First-principles data

| Formula | Space group | System | Functional | Remark | Result |
|---|---|---|---|---|---|
| Ba5 Ca1 Si12 | C2/m, no. 12 | far pair | r2SCAN+SOC | - | DOS within ~0.4 eV of EF 0.502 states/eV per atom |
| Ga3 In1 Mg12 Zn2 | P-6, no. 174 | - | DFT-HSE06 | - | DOS within ~0.4 eV of EF 0.341 states/eV per atom; ΔH_mix relative to Mg6ZnGa2 (P-62m) and Mg6ZnIn2 (P-62m) 1.355 meV per atom |
| Mo1 Ni2 Ru2 Si6 Ta1 | Cm, no. 8 | - | mBEEF | - | DOS within ~0.4 eV of EF 0.378 states/eV per atom |
| Al8 Co1 Ni1 Pt2 Ru4 | I4/mmm, no. 139 | - | DFT-HSE06 | doubtful | DOS within ~0.4 eV of EF 0.183 states/eV per atom; spin polarization ratio near the Fermi energy -10.15 %; highest spin moment of any atom 1.552 μ_B |